DFT results

MgRh6As4 (space group P-6m2), Ni substituting for Rh (4-fold site), 1 in 18 by GGA-PBEsol => DOS near E_F (about ±0.4 eV) 0.471 states/eV per atom
AlCl3 (aluminum chloride), ultrathin sheet, +1% in-plane biaxial strain by LDA => electron affinity χ 2.2 eV
Ga4 In1 P1 Sb4 (010) (space group No. 8), 6.4 Å thick film by PBEsol+D3(BJ) => electron affinity χ 4.5 eV
O6 Se2 Sn1 (space group No. 205), Al incorporated on the Sn sublattice, 1/4 substitution by GGA-PBE => unit cell dimension a 8.290 Å, ⟨d⟩ from the doped site to its 6 NNs 1.910 Å, ΔV/V (per-atom volumes) -3.368 %
Ge6SiC (space group P3m1), (11-20) surface, 5.8 Å film by GGA-PBE => DOS near E_F (about ±0.2 eV) 0.401 states/eV per atom
Mo1 S1 Te3 W1 (space group No. 156), neutral W self-interstitial, 24-atom simulation cell, with respect to the elemental phases by SevenNet-l3i5 (machine-learned potential) (remark: doubtful: it includes the strain energy of another functional's geometry) => formation energy 3.1 eV
Pt2GeSi (space group P21/m) by GGA-PBE => atomic volume 16 Å^3/atom
Ge1 Si1 Sn1 (110) (space group No. 12), H-terminated 7.9 Å slab by GGA-PBE => surface energy γ relative to the bulk crystal and gas-phase H2 0.420 J m⁻²